First-principles data

Formula	System	Method	Remark	Fermi level at the +1/-1 charge-state crossover, relative to the monolayer WSe$_{2}$ VBM [eV]
near-interface hydrogen interstitial in a-HfO$_{2}$/ML-WSe$_{2}$	0.3 Å into the monolayer WSe2 from interface 1, bonded to 1 O at charge +1, bonded to 1 Hf at charge -1	r2SCAN+rVV10	one site in one model; its depth differs with its charge; the same calculation in HSE06 missed its lab check	1.02